## amorphous SiO<sub>2</sub> with 4.1 × 10¹⁴ OH groups/cm², reaction (O)2SiH(NMe2)* + H2O → (O)2SiH(OH)* + HNMe2 (co-reactant's ligand exchange; following O-H* + SiH(NMe2)3 → O-SiH(NMe2)2* + HNMe2 and then O-H* + O-SiH(NMe2)2* → (O)2SiH(NMe2)* + HNMe2; the grafted Si is bonded to two O of the surface), periodic cell with a 1.45 nm² cross section
HSE06-D3(BJ)//r2SCAN+rVV10 with a CCSD(T) cluster correction results
remark: not checked against measurements; one patch of a glass that a learned potential made
initial-state adsorption energy ΔE<sub>ads</sub> (negative if energetically favourable): -0.51 eV
reaction energy with reactants and products at infinite separation: -0.31 eV
reaction energy from isolated reactants to adsorbed products (before desorption): -0.96 eV
volatile by-product desorption energy: 0.65 eV